Simulation summary

Q: What does r2SCAN with HSE06 band edges give for Pd₃B/InGaAs₂(110) (remark: this method failed its lab check)?
A: The Ec − EF at the interface is 0.03 eV and the EF − Ev at the interface is 0.49 eV.

Q: What does a dielectric-dependent hybrid with spin–orbit coupling give for β-Al1.25In0.5Ga0.25O3/β-Al0.5Ga1.5O3 on β-Al0.5Ga1.5O3(001) (remark: this method failed a lab check: barrier for holes)?
A: The valence band offset (β-Al₁.₂₅In₀.₅Ga₀.₂₅O₃ relative to β-Al₀.₅Ga₁.₅O₃) is -0.016 eV.

Q: What does r2SCAN give for F in Au at 600 K?
A: The GB segregation free energy is -0.317 eV, the E_seg at the most stable site is -0.202 eV and the solute misfit volume is -5.256 Å³.

Q: What does HSE06 give for beryllium occupying Ge or Si lattice sites at the interface of Si₀.₅Ge₀.₅ on (110)-oriented silicon (1.19×10¹⁴ per cm²) (remark: the alloy is an ordered stand-in)?
A: The relative energy E_rel on an interior Si lattice site (main interface site taken as zero) is 0.64 eV, the E_rel (Si site, Si₀.₅Ge₀.₅ atomic layer 2, main interface site = 0) is 0.00 eV, the E_rel (Ge site, Si₀.₅Ge₀.₅ atomic layer 2, main interface site = 0) is 0.06 eV and the E_rel (Si site, Si₀.₅Ge₀.₅ interior, main interface site = 0) is -0.08 eV.

Task: estimate the r2SCAN with HSE06 band edges result for Tb/ZnO(101̄0) (remark: this method failed its lab check; 4f levels left out).
Answer: Ec − EF at the interface -0.03 eV and EF − Ev at the interface 2.52 eV

Q: What does r2SCAN+rVV10 with HSE06 band edges give for Im-3m Cr(100) on I4/mcm KN3(001) (remark: this method failed a lab check: a barrier's change between two metals on one substrate)?
A: The Ec − EF at the interface is 2.41 eV and the EF − Ev at the interface is 3.11 eV.

Q: What does r2SCAN+rVV10 give for a film of rhombohedral YOF(0001) on monoclinic ZrS₃(001)?
A: The work of separation W_sep is 0.25 J/m², the shortest film–substrate distance is 2.93 Å and the interfacial dipole is 0.04 eV.

Task: estimate the r2SCAN+rVV10 result for a film of hexagonal BN(0001) on fcc Al(111) (remark: an idealized interface; this method failed its lab check).
Answer: relaxed-ion A/C of the interface 3.7 m²/F and relaxed-ion equivalent oxide thickness change ΔEOT 1.3 Å